Simulation summary

[DFT-PBEsol] Al3InP2Sb2 (Cm): hole mass (harmonic mean over directions) = 0.180 m_e